DFT results

When an O atom (bonded to 3 Ga at 1.84 to 1.88 Å) in Ga₂O₃ in the amorphous state (pristine, quenched model 1) is calculated with LAK on r2SCAN geometries (remark: such values missed their lab check; a learned potential made the glass), the ¹⁷O quadrupolar coupling constant C_Q is 5.79 MHz.
When an O atom (bonded to 1 Ga and 3 Zn at 1.90 to 2.03 Å) in a-Ga-Zn-O (cation ratio Ga:Zn = 1:5) (pristine, quenched model 2) is calculated with DFT (r2SCAN) (remark: such values missed their lab check; a learned potential made the glass), the ¹⁷O quadrupolar coupling constant C_Q is -2.88 MHz and the EFG asymmetry parameter η is 0.11.
We ran LAK on La on Hf's site in a stack of amorphous HfO₂ between Pt(111) electrodes (distance to the outermost electrode plane 8.9 Å, interface 2, in am-HfO₂, coordination 7 O, sheet density 9.9×10¹³ cm⁻²) (remark: one site in one model; includes a wider rearrangement of the stack; run without spin; not checked against measurements) and found that its defect formation energy with E_F fixed at the electrode's Fermi level and bulk dhcp La and hcp Hf as reservoirs is 0.35 eV.
We ran BEEF-vdW on rescaled rev-vdW-DF2 geometries on a single phosphorus atom substituted into the copper lattice 4.1 Å beneath the (111) face (remark: the same calculation in rev-vdW-DF2 missed its lab check on pure metals) and found that its ΔE for host + PH₃(g) → host with P in place of one Cu + 3/2 H₂(g) + Cu(s) is 0.04 eV.
We ran r2SCAN+rVV10//rev-vdW-DF2 on CH₂(ads) on Si-terminated TiSi₂(111), C54 phase (remark: the same calculation in rev-vdW-DF2 missed its lab check) and found that its E_f (vs. CH₄(g), H₂(g)) is 0.96 eV.
We ran DFT (r2SCAN) on an O atom (bonded to 1 In and 2 Ga; 3.60 Å from the defect) at an O vacancy (charge 0; the missing O was bonded to 1 In, 1 Ga and 1 Zn; nearest metals In at 1.6 Å, Ga at 1.7 Å, Zn at 1.8 Å, In at 3.7 Å and Zn at 4.0 Å) in low-density a-InGaZnO₄ model with ρ = 4.75 g·cm⁻³ (remark: not checked against measurements; a learned potential made the glass; with the core hole its sign may differ) and found that its O 1s binding energy shift without final-state effects, relative to the O average in the defect-free film is -0.04 eV and its O 1s binding energy shift in the initial-state approximation, relative to the same atom without the defect is -0.12 eV.
We ran r2SCAN-D4//ωB97X-D3(BJ) on the gas-phase dissociation IrOF4 → IrOF3 + F (remark: not checked against measurements) and found that its bond dissociation energy D_0 is 2.90 eV.
We ran DFT (r2SCAN) on a vacancy of Hf next to a vacancy of O in HfZrO4 in Pc (polar orthorhombic phase, Hf and Zr in alternate (001) planes, charge -2, on the O site with 2 Hf at 2.04 to 2.13 Å and 1 Zr at 2.17 Å, atom: Zr with 6 O at 2.00 to 2.19 Å, 2.3 Å from the defect) and found that its Zr Bader charge q (ground state) is 2.63 e and its Bader charge difference Δq of Zr (defective minus pristine crystal) is -0.04 e.